Computed values

When Al replacing Be in BeNaP (space group P-6m2, no. 187) (25% Al-doped) is calculated with DFT-LDA, the theoretical widest gap near the Fermi level is 0.515 eV and the theoretical gap between filled and empty levels is 0.000 eV.

When a neutral N interstitial in Sc5InN6 (space group Pmmm) (48-atom cell) is calculated with r2SCAN meta-GGA, the theoretical widest gap near the Fermi level is 0.517 eV and the theoretical gap between filled and empty levels is 0.517 eV.

We ran RS-DDH on dialuminum trisulfide (space group I4_1md, no. 109) and found that its theoretical widest gap near the Fermi level is 5.042 eV and its theoretical gap between filled and empty levels is 5.042 eV. In experiments on Al2S3 (P61), the band gap is 4.1 eV.

When the neutral Cl vacancy (4-fold site) in potassium trichlorogermanate (space group P-1, no. 2) (simulation box of 30 atoms) is calculated with DD-RSH-CAM (remark: doubtful), the theoretical widest gap near the Fermi level is 3.061 eV.

When BiYO2F2 (space group P-4m2, no. 115) is calculated with PBE0-1/3, the theoretical widest gap near the Fermi level is 4.512 eV and the theoretical gap between filled and empty levels is 4.512 eV.

When P substituting for S (next to 3 Hg and 1 Zn) in HgZn3S3Te (space group P3m1) (1 in 12) is calculated with GAM (remark: doubtful: the moment doesn't fit the electron count, so bands are partly filled on this k-mesh), the theoretical widest gap near the Fermi level is 0.326 eV and the theoretical gap between filled and empty levels is 0.000 eV.

We ran r2SCAN meta-GGA on the neutral Te vacancy in LuLiTe2 (space group P-3m1, no. 164) (simulation box of 36 atoms) (remark: doubtful: the moment doesn't fit the electron count, so bands are partly filled on this k-mesh) and found that its theoretical widest gap near the Fermi level is 0.740 eV and its theoretical gap between filled and empty levels is 0.000 eV.

We ran HSE06 hybrid DFT on the neutral O vacancy (site 2 of 2) in WMn3O6 (space group R3, no. 146) (simulation box of 40 atoms) and found that its theoretical widest gap near the Fermi level is 1.516 eV, its theoretical gap between filled and empty levels is 1.516 eV, its net spin moment of the cell is 20 μB and its largest spin moment on one atom is 4.400 μB.